Calculated properties

GaAlSe3 (Cm), (010) surface, 5.7 Å film; PBEsol; ionisation energy 5.37 eV
ZrSSe (P-6m2), neutral Se vacancy, 24-atom cell, from the pure elements; LDA (remark: doubtful: it includes the strain energy of another functional's geometry); defect formation energy 1.94 eV
BiSbSeTe2 (R3m), Pb substituting for Sb, 1 in 7; PBE (remark: doubtful: it includes the strain energy of another functional's geometry); ΔE_sub -0.08 eV
Ag₃PS₃ (No. 161); SCAN (remark: doubtful: it includes the strain energy of another functional's geometry); enthalpy of formation -0.15 eV per atom